rev-vdW-DF2 predicts that C2H5-precovered Ru(10-15) (5.9 C2H5 per nm²) with adsorbed HCOOH (supercell area of 1.35 nm²) (remark: the layer rearranges into a higher form than its reference, and a lower one may exist; the layer has a lower arrangement that the search missed; the search may have missed a lower arrangement of the layer) has a shortest bond from adsorbate O to surface Ru of 2.15 Å, a longest O-C bond length within the adsorbate of 1.31 Å, a C-H bond length within the adsorbate of 1.10 Å and a O-H bond length within the adsorbate of 1.03 Å.